* Hf4SSe7, sheet: GGA-PBEsol E<sub>vac</sub> − E<sub>VBM</sub> 5.65 eV
* YScN<sub>2</sub> (yttrium scandium nitride) (#123): GGA-PBEsol lattice parameter a 3.315 Å, length of lattice vector c 4.675 Å, density ρ 5.233 g cm⁻³, nearest-neighbor distance averaged over all atoms 2.337 Å
* ordered Hf<sub>0.2</sub>Zr<sub>0.8</sub>S<sub>2</sub> (#166): GGA-PBE heat of formation -1.26 eV per atom
* platinum ditelluride, 2D sheet, +2.25% uniaxial strain along a shortest lattice vector, other dimensions held: r²SCAN (remark: doubtful) electron effective mass m* 0.22 mₑ
* Cr<sub>2</sub>SbTe (#187), -1.2% biaxial strain in the (0001) plane: r²SCAN volume 22.0 Å3/atom
* MgFeO2 (Pmmm), -0.5% biaxial strain in the (001) plane: LDA maximum site-projected spin moment 3.252 Bohr magnetons, E<sub>strain</sub> 0.627 meV/atom, half-trace of the in-plane stress tensor (compression negative) -1.859 GPa
* ThAu intermetallic (#63), +1.5% biaxial strain in the (001) plane, other dimensions held: r²SCAN calculated VBM–CBM gap 0.00 eV
* WSSe (#6): PBE+D3(BJ) lowest zone-centre optic mode frequency (negative when imaginary) 27.11 cm-1
* CrWCuGa intermetallic (#99), at 12 GPa: LDA calculated VBM–CBM gap 0.00 eV
* Li<sub>2</sub>TaSbO<sub>6</sub> (#146): GGA-PBE total (electronic + ionic) dielectric constant 25.9
* BC8 carbon: LDA density ρ 3.688 g cm⁻³, nearest-neighbor distance averaged over all atoms 1.445 Å, lattice parameter a 4.423 Å, average nearest-neighbor distance at the 4-coordinate C site 1.569 Å; vs measured: C (phase not stated): density 2.25 g/cm³
* Ge<sub>2</sub>Ga<sub>2</sub>O<sub>5</sub> (#164): rVV10 electron effective mass m* 0.20 mₑ